Computed values

r²SCAN+rVV10 gives a surface Ga atom (bonded to 4 O, and to N of the adsorbate; 1.7 Å below the adsorbate-free surface's top heavy atom) beside intact adsorbed ZrCp(NMe2)3 on bare a-InGaZnO4 surface (coverage 0.86 per nm²) (remark: one small patch, and a learned potential made the glass; at best metastable, as a reacted form is lower) a shortest bond length Ga-O of 1.85 Å, a longest bond length Ga-O of 2.12 Å and a bond length Ga-N (to the adsorbate) of 1.99 Å.